Computed values

Al_4 cluster on α-cristobalite SiO2(101) with 4.9 single silanols per nm², lowest form found, unreacted with the surface | PBEsol (remark: the same calculation in r2SCAN+rVV10 missed its lab check; may include a change of the surface itself; rests on an intact structure that is metastable against reacting with the surface) | energy required to detach a single atom from the cluster onto the bare surface as an isolated adatom 1.72 eV
CoSi (cobalt monosilicide) (space group No. 198), free-standing 0.76 nm thick (111) film, 12 atomic layers, unlike faces with the top one Co-terminated and cut 0.71 Å above the next Si layer | r2SCAN (remark: magnetic here, unlike the bulk, perhaps spuriously; functionals differ widely on its moments) | density of states at the Fermi level 0.254 states/(eV atom)
amorphous oxide with a metal composition of In:Ga:Zn = 3:1:2, O atom (of a hydroxyl; neighbours Zn at 2.02 Å (which has 4 O), In at 2.13 Å (5 O), In at 2.38 Å (5 O); H at 0.970 Å; 0.97 Å from the defect) at interstitial H (charge +1; as a hydroxyl; nearest metals Zn at 2.5 Å, In at 2.5 Å, Zn at 2.7 Å, In at 2.8 Å and Ga at 3.5 Å) | r2SCAN with half a core hole (remark: such values missed their lab check; a learned potential made the glass; includes a lasting rearrangement of the glass) | chemical shift of the O K absorption edge onset vs. the same atom with the defect absent 1.87 eV | O K-edge NEXAFS centroid shift referenced to the same atom without the defect 1.26 eV
Ba-substituted polar orthorhombic ZrO2 with Ba on 3.12% of cation sites and 1.56% of the O sites vacant to compensate it, (001) film at 0% biaxial strain, one quasi-random Zr31BaO63 cell, uniform polarization reversal with the polar and spacer layers swapping roles | r2SCAN+rVV10 (remark: this method missed its lab check; real films switch at far lower fields) | theoretical intrinsic coercivity from the steepest slope of the polarization-reversal path, forward 9.6 MV/cm | E_c (intrinsic, max. path slope, backward) 7.6 MV/cm
amorphous gallium-zinc oxide (1:1 Ga:Zn), Zn atom (neighbours O at 1.86, 1.96 and 2.02 Å; nearest metal Zn at 2.99 Å; 2.1 Å from the defect) at an O vacancy (charge +1; the missing O was bonded to 1 Ga and 3 Zn; nearest metals Zn at 1.9 Å, Zn at 1.9 Å, Ga at 2.0 Å, Zn at 2.1 Å and Zn at 3.7 Å) | HSE06 on r2SCAN geometries (remark: not checked against measurements; a learned potential made the glass; the isotropic part lacks core polarization; this form is never the stable one in HSE06) | isotropic value of the ⁶⁷Zn hyperfine A tensor 44.6 MHz | smallest-magnitude ⁶⁷Zn A-tensor principal component 39.4 MHz | intermediate-magnitude principal value of the ⁶⁷Zn hyperfine tensor 41.3 MHz | principal ⁶⁷Zn hyperfine coupling constant of largest magnitude 53.0 MHz
Ti2AlC (space group No. 194), silicon replacing aluminum (SiAl) | RPBE on r2SCAN geometries (remark: not checked against measurements) | dissolution energy of Si with elemental bulk Si and Al as reference states -0.27 eV
Mo(CH3C(O)CC(CH3)O)(acac)(ads) → Mo(acac)(ads) + CH3C(O)CC(CH3)O(ads) on Mo(110), acac: acetylacetonate | rev-vdW-DF2 (remark: the barrier may be too low, as DFT didn't follow the whole path; the barrier may be far too high, as the path may not begin at the reactant's lowest pose; DFT didn't follow the whole path) | length of the breaking Mo-O bond in the transition state 2.73 angstrom | magnitude of the imaginary frequency at the transition state in the rigid-slab approximation 90 cm-1 | net Bader charge of the adsorbate at the transition state -2.86 e | ΔE_ZPE‡ for the forward reaction -0.07 eV
bixbyite indium oxide, oxygen interstitial (O_i), charge -1, spin 1/2, about C1 symmetry, nucleus: In with 7 O at 2.15 to 2.42 Å, 2.15 Å from the atom with the most spin | r2SCAN on HSE06 geometries (remark: this charge is never the stable one) | indium-115 quadrupole coupling constant eQV_zz/h 148 MHz | net spin within the atom's Voronoi cell -0.006 electrons
3C-SiC (space group F-43m), Ru on Si's site, in its lowest form at each charge | HSE06 (remark: not checked against measurements) | lowest principal value of the elastic dipole tensor for q = +1, E_F = E_VBM (positive = expansive) 5.6 eV | median eigenvalue of P_ij for q = +1 and E_F = E_v (positive = lattice expansion) 5.6 eV | largest principal elastic dipole component, q = +1, Fermi level referenced to and set at the VBM (positive sign for lattice dilation) 7.4 eV
surface-hydroxylated alpha-Al2O3(0001) with bridged OH groups at an areal density of 15.3 nm⁻², ordered monolayer of the aminosilane C8H21NSi (O-H* + R-SiMe2(NMe2) → O-SiMe2R* + HNMe2, R = butyl), 2.04 molecules per nm², 2 per cell | rev-vdW-DF2 (remark: not checked against measurements) | monolayer formation energy per molecule from the uncoated substrate and the vapor (negative values favorable) -0.61 eV | areal reaction energy ΔE/A (uncoated surface and gas as reference, ΔE < 0 favorable) -1.2 eV/nm²
HfCl4(ads) on clean Ag(111), coverage 0.87 per nm², intact | r2SCAN+rVV10 | E_def,surf 0.05 eV | energy cost of distorting the adsorbate from its free geometry to its adsorbed geometry 1.85 eV | interaction energy of the deformed adsorbate and surface -2.64 eV | ΔE_c,nl on adsorption (nonlocal dispersion term) -0.63 eV | adsorption-induced change in zero-point energy 0.00 eV | highest harmonic ν̃ of the adsorbate 366 cm-1
the gas-phase reaction YCl3(PMe3) → YCl3 + PMe3 | ωB97M(2)//PBE0-D3(BJ) (remark: not checked against measurements) | bond dissociation enthalpy (BDE) at 298 K 140.2 kJ mol⁻¹
surface reaction CH2CH_ads → CH2_ads + CH_ads on tetragonal MoSi2(112), Si termination | harmonic transition-state theory on RPBE//rev-vdW-DF2 (remark: the surface itself rearranges) | log10(k_f/s⁻¹) at 200 °C 1.7 | log10(k_f/s⁻¹) at 300 °C 3.4 | log10(k_f/s⁻¹) at 400 °C 4.6 | log10 of the reverse rate constant in s⁻¹ at 300 °C, per site at unit coverages 4.0
lone Zr atom on a substrate-free pristine 1H-MoTe2 single layer | RPBE on r2SCAN+rVV10 geometries (remark: the same calculation in r2SCAN+rVV10 missed its lab check) | binding energy at the most stable site, relative to the free atom (positive = bound) 4.68 eV
polar orthorhombic (Pca21) ZrO2 with uncompensated vacancies on 1.56% of the O sites, (111) film at 0% biaxial strain, Zr32O63 cell | r2SCAN+rVV10 | ρ 6.024 g/cm3 | effective IR-active phonon frequency 309 cm-1
ZB indium phosphide, missing phosphorus atom neighboring nitrogen replacing phosphorus (VP–NP), charge +3, Cs symmetry, local vibrational mode: the highest of 3, mainly a stretch of In-N | HSE06 at r2SCAN's lattice | vibrational wavenumber in the harmonic approximation using a cell with 64 sites and a single k point 518 cm-1